Simulation summary

pyrite-type CdSe$_2$ (Pa$\bar{3}$), temperature: 600, carriers: electrons, doping: 19
functional: DFT (r2SCAN)
best-to-worst-axis S²σ ratio at 600 K from AMSET, at the electron concentration that maximizes the best-axis S²σ: 1.0
zT_max (n-type, 600 K, assumed κ$_{lat}$): 0.65
deformation potential Ξ of the conduction band: 2.5 eV
high-frequency dielectric constant used as input to AMSET: 8.9

tetradymite-type Sb$_2$Te$_2$S
functional: DFT (r2SCAN)
D$_{calc}$: 5.65 g cm⁻³
energy above the convex hull of competing phases: 4 meV/atom
energy of cohesion: 2.70 eV atom⁻¹

Ga$_8$O$_5$(BO$_4$)(BO$_3$)$_3$ (Cm)
functional: DFT (r2SCAN)
lattice thermal conductivity along the most conductive direction at 300 K (BTE, r2SCAN): 7.26 W m-1 K-1

dihafnium sulfide (Pnnm)
functional: DFT (r2SCAN)
magnetic moment: 0.0 μ_B/atom